DFT results

| Compound | System | Theory | Remark | ΔG‡ at 25 °C (maximum rise in G from the reactants or any prior minimum) [kJ/mol] |
|---|---|---|---|---|
| the aqueous cleavage of the Si-N bond of Si(NHSiH3)F2-NHSiH3 (a cluster model of silicon nitride) by H2PO4⁻ | 3 further explicit waters, etchant at 1 mol/L, an alternative to the lowest path found, associative path | PBE0-D3(BJ)/SMD//B3LYP-D4 | this method missed its lab check; ωB97M-V's Si-N barriers are far below those from measured etch rates | 43.3 |